DFT results

an independent-particle absorption spectrum (r²SCAN, shifted to HSE06's gap) run on tetragonal BeCaB2O5 (space group I-4), gap: HSE06, wavelength: 589, thickness: 500 finished: calculated height of the onset of absorption above the band gap = 0.86 eV, spread of the onset of absorption between polarisations = 1.15 eV, absorption coefficient at 589 nm = 0.00 per μm, limiting solar efficiency of a film 500 nm thick = 0.0 %, refractive index at 589 nm = 1.52, birefringence at 589 nm = 0.018
r2SCAN run on tetragonal InThLa2 (space group P4/mmm) finished: phonon-limited resistivity at 300 K = 127.2 μΩ cm